Computed values

At the r2SCAN level, Nb6CrRu5 (space group Cmmm) shows an intensity reflection coefficient at 450 nm of 59 %, an intensity reflection coefficient at 550 nm of 61 %, an intensity reflection coefficient at 633 nm of 58 % and an intensity reflection coefficient at 650 nm of 58 %.
According to r2SCAN, F6 In2 Sc1 (space group #2) has a small-sphere absorption in water over the 400–700 nm range of 27 μm²/μm³ and a small-sphere absorption in water over the 700–1350 nm range of 1.5 μm²/μm³.
At the r2SCAN+rVV10 level, Au1 Bi1 Sb2 (space group #12) shows a theoretical bandgap energy of 0.00 eV.
At the r2SCAN+rVV10 level, RbKTl2I4 (space group P2/m) shows a n(Tl 6p) per atom summed over filled states of 0.9, a n(I 5p) per atom summed over filled states of 5.5 and a band center ε_5p − E_VBM of occupied I states of -1.13 eV.